Computed values

At the DD-PBE0 on HSE06 geometries level, fluorine substituting for oxygen neighboring scandium substituting for hafnium in monoclinic HfO$_2$ in P2$_1$/c (charge -1, spin 1/2, on the O site with 3 Hf at a mean 2.08 Å, about C1 symmetry, nucleus: Hf with 6 O at 2.07 to 2.28 Å and 1 F at 2.19 Å, with the most spin) (remark: hardly checked against measurements for such a metal; the orbital term is left out, and may be large; the isotropic part lacks core polarization) shows an isotropic ¹⁷⁷Hf hyperfine coupling a of -11.6 MHz and an axial ¹⁷⁷Hf hyperfine coupling b (A∥ = a + 2b) of 7.24 MHz.